r²SCAN predicts that GaFe7 (P4/mmm) has a shear modulus of 58 GPa and a Young's modulus of 157 GPa.
r²SCAN gives anti-Ruddlesden-Popper Sr4Sb2O a net magnetic moment of 0.00 μB/atom.
band alignment in G0W0 (on r2SCAN's bands) predicts that the (11-20) face of 8H-silicon carbide has an ionisation energy by G0W0 of 7.06 eV. Experimentally, SiC (phase not stated) has an ionisation energy of 6.5 eV (approximate value).
HSE06 predicts that La2BiO5 (P21/c) has a density of 7.31 g/cm³ and an energy above competing phases of 106 meV/atom.